DFT results

Crystal, Symmetry, Method, Formation energy [eV per atom]
Ti3N2H, P-3m1, r2SCAN, -1.45
Zr4FeN2, Cmcm, r2SCAN, -1.16
Mg4TeSe3, R-3m, r2SCAN+rVV10, -1.33
Zr2Se3S3, Pm, r2SCAN+D4, -1.31
MgRh3In3, R-3m, r2SCAN+rVV10, -0.52
MnFeAl4, P4/mmm, r2SCAN, -0.23
Sc2PtSn, Fm-3m, r2SCAN+rVV10, -0.89
NaRh4As12, Im-3, PBEsol, -0.47